Task: estimate the HSE06 ΔSCF on r2SCAN+rVV10 geometries result for an N atom (bonded to 2 H and N) of intact adsorbed N2H4 on dehydrated amorphous SiO2 surface exposing strained silicon atoms and bearing 1.4 free OH groups per square nanometer (coverage 0.69 per nm²) (remark: its lab check passed, but had no case like this; one small patch, and a learned potential made the glass; the surface is metastable, as it has a lower form).
Answer: core-level N 1s binding energy (from the vacuum level of the adsorbate-free surface, calibrated to one measured line) 407.13 eV

Q: What does HSE06 ΔSCF on r2SCAN+rVV10 geometries give for a surface N atom (bonded to H and Si, and to Hf of the adsorbate; donating an H bond to N; level with the adsorbate-free surface's top heavy atom) beside the adsorbed product of the step N-Hf(C5H5)(NMe2)2* + NH3 → N-Hf(C5H5)(NH2)(NMe2)* + HNMe2 (earlier: HfCp(NMe2)3 binds at N-H and loses NMe2 as HNMe2) on NH2- and NH-covered beta-phase Si3N4(0001) (6.0 and 6.0 per nm², respectively) (coverage 0.67 per nm²) (remark: its lab check passed, but had no case like this; the product may have lower forms)?
A: The core-level N 1s binding energy (from the vacuum level of the adsorbate-free surface, calibrated to one measured line) is 400.38 eV and the core-level N 1s binding-energy shift (relative to the substrate's own line) is -0.06 eV.

Q: What does r2SCAN ΔSCF on r2SCAN+rVV10 geometries give for a surface N atom (bonded to H and 3 Al; level with the adsorbate-free surface's top heavy atom; one of 2 alike) beside reacted H2O2 (split into O2 (on Al) and 2 × H (on N)) on bare AlN(10-10) (coverage 1.08 per nm²) (remark: its lab check passed, but had no case like this; other products may be lower)?
A: The core-level N 1s binding energy (from the vacuum level of the adsorbate-free surface, calibrated to one measured line) is 402.22 eV, the core-level N 1s binding-energy shift (relative to the substrate's own line) is 1.11 eV, the initial-state part of the N 1s shift (relative to the substrate's own line) is 0.35 eV and the final-state (screening) part of the N 1s shift (relative to the substrate's own line) is 0.76 eV.

Q: What does PBEsol ΔSCF on r2SCAN+rVV10 geometries give for an N atom (bonded to H and 2 Si, and to Hf of the surface; donating an H bond to O) of intact adsorbed SiMe3(NHSiMe3) on hydroxylated monoclinic HfO2(-111), with 2.3 terminal OH and 2.3 bridging OH per nm² (coverage 0.76 per nm²) (remark: its lab check passed, but had no case like this)?
A: The core-level N 1s binding energy (from the vacuum level of the adsorbate-free surface, calibrated to one measured line) is 403.25 eV.